r2SCAN+rVV10 gives CsLiThS$_{3}$ [Cmcm] a mean Bader charge on cesium atoms of 0.82 e, a mean Bader charge on lithium atoms of 0.87 e, a mean Bader charge on thorium atoms of 2.36 e and a mean Bader charge on sulfur atoms of -1.35 e.

r2SCAN predicts that Ti$_{6}$NbZn$_{5}$ [Cmmm] has a mean Bader charge on titanium atoms of 1.07 e, a mean Bader charge on niobium atoms of -0.85 e and a mean Bader charge on zinc atoms of -1.12 e.

r2SCAN+rVV10 gives Y2Fe [I4/mmm] a mean Bader charge on yttrium atoms of 0.98 e and a mean Bader charge on iron atoms of -1.96 e.

r2SCAN+rVV10 gives SiOF$_{2}$ [Pbcm] a mean Bader charge on silicon atoms of 3.39 e, a mean Bader charge on oxygen atoms of -1.66 e and a mean Bader charge on fluorine atoms of -0.86 e.

r2SCAN predicts that ZrNi$_{2}$Si$_{2}$ [P4/nmm] has a mean Bader charge on zirconium atoms of 1.71 e, a mean Bader charge on nickel atoms of -1.05 e and a mean Bader charge on silicon atoms of 0.20 e.

r2SCAN predicts that LiGeSbSe$_{3}$ [P3m1] has a mean Bader charge on lithium atoms of 0.90 e, a mean Bader charge on germanium atoms of 0.74 e, a mean Bader charge on antimony atoms of 1.03 e and a mean Bader charge on selenium atoms of -0.89 e.

r2SCAN+rVV10 predicts that Li$_{2}$AgAuI$_{4}$ [I$\bar{4}$2m] has a mean Bader charge on lithium atoms of 0.89 e, a mean Bader charge on silver atoms of 0.33 e, a mean Bader charge on gold atoms of 0.03 e and a mean Bader charge on iodine atoms of -0.54 e.

r2SCAN+U predicts that BaNi$_{3}$V$_{2}$O$_{8}$(OH)$_{2}$ [R$\bar{3}$m] has a mean Bader charge on barium atoms of 1.70 e, a mean Bader charge on nickel atoms of 1.38 e, a mean Bader charge on vanadium atoms of 2.27 e, a mean Bader charge on oxygen atoms of -1.16 e and a mean Bader charge on hydrogen atoms of 0.64 e.

r2SCAN predicts that Zr$_{2}$Ni$_{9}$Sn [P4/mmm] has a mean Bader charge on zirconium atoms of 1.57 e, a mean Bader charge on nickel atoms of -0.41 e and a mean Bader charge on tin atoms of 0.55 e.

r2SCAN gives PbWO$_{3}$(SeO$_{3}$) [P$\bar{1}$] a mean Bader charge on lead atoms of 1.55 e, a mean Bader charge on tungsten atoms of 3.08 e, a mean Bader charge on selenium atoms of 2.10 e and a mean Bader charge on oxygen atoms of -1.12 e.

r2SCAN+U predicts that KBaPuBr$_{6}$ [P4$_{2}$nm] has a mean Bader charge on potassium atoms of 0.86 e, a mean Bader charge on barium atoms of 1.60 e, a mean Bader charge on plutonium atoms of 1.98 e and a mean Bader charge on bromine atoms of -0.74 e.

r2SCAN+rVV10 predicts that Tl4CdBr6 [P4/mnc] has a mean Bader charge on thallium atoms of 0.68 e, a mean Bader charge on cadmium atoms of 1.05 e and a mean Bader charge on bromine atoms of -0.63 e.

r2SCAN+rVV10 gives C14H11BrClNO [P-1] a mean Bader charge on carbon atoms of 0.12 e, a mean Bader charge on hydrogen atoms of 0.11 e, a mean Bader charge on oxygen atoms of -1.21 e, a mean Bader charge on nitrogen atoms of -1.34 e, a mean Bader charge on bromine atoms of -0.06 e and a mean Bader charge on chlorine atoms of -0.26 e.

r2SCAN+U+rVV10 predicts that Sr$_{2}$CrO$_{3}$Br [P4/nmm] has a mean Bader charge on strontium atoms of 1.57 e, a mean Bader charge on chromium atoms of 1.78 e, a mean Bader charge on oxygen atoms of -1.38 e and a mean Bader charge on bromine atoms of -0.78 e.

r2SCAN gives ZrAu$_{4}$ [I4/m] a mean Bader charge on zirconium atoms of 1.86 e and a mean Bader charge on gold atoms of -0.47 e.

r2SCAN+rVV10 gives YMgSc$_{4}$Se$_{8}$ [R3m] a mean Bader charge on yttrium atoms of 1.94 e, a mean Bader charge on magnesium atoms of 1.65 e, a mean Bader charge on scandium atoms of 1.78 e and a mean Bader charge on selenium atoms of -1.34 e.

r2SCAN predicts that CaRh2Ga3 [P6/mmm] has a mean Bader charge on calcium atoms of 1.41 e, a mean Bader charge on rhodium atoms of -0.94 e and a mean Bader charge on gallium atoms of 0.15 e.

r2SCAN predicts that SrMgPdCu [R3m] has a mean Bader charge on strontium atoms of 1.35 e, a mean Bader charge on magnesium atoms of 1.42 e, a mean Bader charge on palladium atoms of -1.78 e and a mean Bader charge on copper atoms of -0.99 e.

r2SCAN predicts that BaTa2O6 [Pbam] has a mean Bader charge on barium atoms of 1.67 e, a mean Bader charge on tantalum atoms of 3.03 e and a mean Bader charge on oxygen atoms of -1.29 e.

r2SCAN gives NiRh$_{3}$B$_{2}$ [C2/m] a mean Bader charge on nickel atoms of 0.18 e, a mean Bader charge on rhodium atoms of -0.13 e and a mean Bader charge on boron atoms of 0.11 e.

r2SCAN predicts that CaZrPd$_{6}$ [P4/mmm] has a mean Bader charge on calcium atoms of 1.33 e, a mean Bader charge on zirconium atoms of 1.83 e and a mean Bader charge on palladium atoms of -0.53 e.

r2SCAN gives ordered MoAs$_{0.5}$P$_{0.5}$ [Imm2] a mean Bader charge on molybdenum atoms of 0.76 e, a mean Bader charge on arsenic atoms of -0.68 e and a mean Bader charge on phosphorus atoms of -0.84 e.

r2SCAN gives ScNiSi$_{3}$ [Cmmm] a mean Bader charge on scandium atoms of 1.58 e, a mean Bader charge on nickel atoms of -1.24 e and a mean Bader charge on silicon atoms of -0.11 e.

r2SCAN+rVV10 gives La$_{3}$GaSe$_{6}$ [Cmc2$_{1}$] a mean Bader charge on lanthanum atoms of 1.87 e, a mean Bader charge on gallium atoms of 1.09 e and a mean Bader charge on selenium atoms of -1.11 e.

r2SCAN gives ZrTi2AuC [P4/mmm] a mean Bader charge on zirconium atoms of 1.74 e, a mean Bader charge on titanium atoms of 1.47 e, a mean Bader charge on gold atoms of -2.38 e and a mean Bader charge on carbon atoms of -2.29 e.

r2SCAN gives SrRhGa [P4/nmm] a mean Bader charge on strontium atoms of 1.30 e, a mean Bader charge on rhodium atoms of -0.88 e and a mean Bader charge on gallium atoms of -0.41 e.

r2SCAN predicts that Ca$_{5}$MgCu$_{2}$ [Immm] has a mean Bader charge on calcium atoms of 1.16 e, a mean Bader charge on magnesium atoms of -1.53 e and a mean Bader charge on copper atoms of -2.13 e.

r2SCAN+rVV10 predicts that K$_{2}$Pb$_{3}$Cl$_{8}$ [C2/m] has a mean Bader charge on potassium atoms of 0.88 e, a mean Bader charge on lead atoms of 1.32 e and a mean Bader charge on chlorine atoms of -0.72 e.

r2SCAN predicts that TiCrSi [Pnma] has a mean Bader charge on titanium atoms of 1.29 e, a mean Bader charge on chromium atoms of 0.24 e and a mean Bader charge on silicon atoms of -1.53 e.

r2SCAN+rVV10 predicts that K$_{3}$Tm$_{3}$ZrS$_{8}$ [R$\bar{3}$m] has a mean Bader charge on potassium atoms of 0.82 e, a mean Bader charge on thulium atoms of 1.98 e, a mean Bader charge on zirconium atoms of 2.24 e and a mean Bader charge on sulfur atoms of -1.33 e.

r2SCAN gives Ca$_{2}$Ag$_{3}$AuGa$_{4}$ [P$\bar{4}$m2] a mean Bader charge on calcium atoms of 1.44 e, a mean Bader charge on silver atoms of -0.68 e, a mean Bader charge on gold atoms of -0.99 e and a mean Bader charge on gallium atoms of 0.04 e.

r2SCAN gives HfTi$_{2}$Ge [Cmcm] a mean Bader charge on hafnium atoms of 1.29 e, a mean Bader charge on titanium atoms of 0.38 e and a mean Bader charge on germanium atoms of -2.06 e.